Within PBEsol, BAlAsSb (P3m1, trigonal) is found to have a computed band-gap energy of 0.00 eV. MoCrW2O12 (Imm2, orthorhombic) was studied in PET-OMat-S (machine-learned potential), where its volume per atom equals 14.0 A^3/atom. ordered Ge0.75Si1.25C (P3m1, trigonal) was studied in GFN1-xTB (tight binding), where its DOS within ~0.4 eV of EF equals 0.278 states/eV per atom. Ni6FeMn (Cmmm, orthorhombic) (+1.5% biaxial strain in the (001) plane) was studied in r²SCAN+rVV10, where its net spin moment equals 1.35 μB/atom. ordered Mg0.4Cd0.6Te (R3m, rhombohedral) (+2% uniaxial strain along [0001], other dimensions held) was studied in r²SCAN, where its mean nearest-neighbour (NN) spacing equals 2.834 Å, its min. Cd–1NN distance equals 2.849 Å and its largest Cd–ligand distance in the first coordination shell equals 2.871 Å. Within TPSS, B1 zirconium nitride is found to have an E_f of -1.86 eV per atom. In experiments on it, the formation enthalpy is -87 kcal/mol (298 K). ordered Ge0.375Si0.625 (Cmm2, orthorhombic) was studied in Tersoff (force field) (remark: without LO-TO splitting), where its top zone-centre optical mode equals 515 cm^-1. Within PBEsol, Ta3Hf3C2N (P3) is found to have a DOS within ~0.2 eV of EF of 0.629 states/eV per atom. ordered Sc0.8In0.2N (R-3m, rhombohedral) (+2% biaxial strain in the (0001) plane) was studied in WC, where its effective mass of electrons equals 0.38 m_0. Within PBEsol, PbSnSr2O6 (Pmm2, orthorhombic) is found to have a cell length a of 4.122 Å, a lattice parameter b of 8.315 Å, a c-axis length of 4.204 Å, a mass per unit volume of 6.880 g/cm³, a mean nearest-neighbour (NN) spacing of 2.167 Å and a minimum distance from Pb to any other atom of 2.056 Å. IrRuSi4 (R-3m, rhombohedral) (on the lattice of RuCoSi4) was studied in PBE, where its DOS within ~0.2 eV of EF equals 0.366 states/eV per atom. Within PBE, Al2NP (P3m1) (on the lattice of Ga2NP) is found to have a second-order elastic constant C44 of 52.73 GPa. Hf3Zr2Se6Te4 (P3m1) was studied in PBE+D3(BJ), where its E_f equals -1.14 eV per atom. Within PBEsol, PZT 50/50 (Pb2ZrTiO6) (P4mm, tetragonal) (-1.2% biaxial strain in the (110) plane) is found to have a volume per atom of 13.2 A^3/atom. ordered AlP0.25As0.75 (R3m, rhombohedral) (+1.5% biaxial strain in the (0001) plane) was studied in PBEsol, where its strain component in the direction normal to (0001) equals -0.771 %. Within PBEsol, zinc selenide (ZnSe) (R3m, rhombohedral) (+1% biaxial strain in the (0001) plane) is found to have a cell length a of 4.024 Å, a c-axis length of 58.31 Å, a mass per unit volume of 5.276 g/cm³, a mean nearest-neighbour (NN) spacing of 2.446 Å, a min. Se–1NN distance of 2.443 Å and a largest Se–ligand distance in the first coordination shell of 2.456 Å. In the lab, unstrained ZnSe (F-43m) shows a density of 5.27 g/cm³ (Irtran 4).